DFT results

r2SCAN meta-GGA gives Si2BP (I-42d, No. 122) a shear modulus μ of 106 GPa and a Young's modulus of 249 GPa.